[HSE06] tetragonal PbTiO3 (space group P4mm), rhodium substituting for titanium (Rh(Ti)): distance from the Rh atom to its nearest neighbour, O (charge -2) = 2.05 Å, displacement of the Rh atom from the lattice site (charge -2) = 0.21 Å, distance from the Rh atom to its nearest neighbour, O (charge -3) = 2.05 Å, displacement of the Rh atom from the lattice site (charge -3) = 0.26 Å
[r2SCAN] quartz-type GeO2, rhodium substituting for germanium (Rh(Ge)) (remark: this charge state isn't settled): distance from the Rh atom to its nearest neighbour, O (charge +3) = 1.68 Å, displacement of the Rh atom from the lattice site (charge +3) = 0.13 Å, distance from the Rh atom to its nearest neighbour, O (charge -1) = 1.96 Å, displacement of the Rh atom from the lattice site (charge -1) = 0.11 Å
[DD-RSH-CAM] B-Nb2O5 (space group C2/c), Rh on Nb's site (remark: this charge state isn't settled): distance from the Rh atom to its nearest neighbour, O (charge +4) = 1.76 Å, displacement of the Rh atom from the lattice site (charge +4) = 0.59 Å